Computed values

According to r²SCAN+D4, Ge2Sb2Te5 (P3m1) has a calculated energy band gap of 0.14 eV. Experiment gives Ge2Sb2Te5 (hexagonal, P-3m1) an optical gap of 0.5 eV. According to r²SCAN+rVV10, UV₂O₈ (No. 62) has a calculated energy band gap of 2.48 eV. At the DFT-HSE06 level, SnCl₃ (No. 146) shows a calculated energy band gap of 3.12 eV. At the DFT-HSE06 level, LiZnAlO₃ (No. 12) shows a calculated energy band gap of 5.47 eV. At the DFT-HSE06 level, LiOH (No. 129) shows a calculated energy band gap of 6.15 eV. According to DFT-PBEsol, L10 CuAu (P4/mmm) has a calculated energy band gap of 0.00 eV. According to DFT-HSE06, Hg2Sb4O5Br4 (C2/c) has a calculated energy band gap of 2.94 eV. At the DD-RSH-CAM with spin-orbit coupling level, NaCaIBr2 (C2/m) shows a calculated energy band gap of 6.83 eV. At the DD-r²SCANH with spin-orbit coupling level, TlAlF4 (C2/c) shows a calculated energy band gap of 7.04 eV. According to DFT-HSE06, CsInCl₄ (No. 62) has a calculated energy band gap of 5.24 eV. At the DFT-HSE06 level, LiScO₂ (No. 141) shows a calculated energy band gap of 5.82 eV. At the DFT-HSE06 level, NaSH·H₂O (No. 9) shows a calculated energy band gap of 4.74 eV.